Simulation summary

## HfSi7C8 in Pm, neutral C vacancy (site 7 of 8), 32-atom cell, from the pure elements
r²SCAN results
formation energy: 2.2 eV

## Si2SnC in P31m
PET-MAD-S 1.6 (machine-learned potential) results
volume: 17 Å^3/atom

## Pb6C4SnGe in C2, monoclinic
PBE results
density: 8.521 g/cm3
mean nearest-neighbour distance: 2.433 angstrom
cell parameter a: 5.886 angstrom
length of lattice vector b: 16.94 angstrom
c lattice constant: 5.795 angstrom
angle between the a and c axes of the conventional cell: 90.19 deg

## alumotantite (AlTaO4), (010) surface plane, 17.1 Å film
PBE0@PBE results
calculated band-gap energy: 5.9 eV